V3PtS3Se5 [P3m1] (cell parameters taken from Sn3PtS3Se5) was studied in DFT-LDA, where its net moment equals 0.30 μB/atom.
Within AM05, intermetallic MnRh2Al3 [P4/mmm] (cell parameters taken from MnCo2Al3) is found to have a net moment of 0.24 μB/atom.
the thallium manganese tin selenide Tl2MnSnSe4 [I-42m] (cell parameters taken from Tl2MnSnTe4) was studied in PBEsol+U, where its net moment equals 0.00 μB/atom.
VO2 [Pnnm] (on the lattice of MnO2) was studied in OFR2, where its net moment equals 0.33 μB/atom.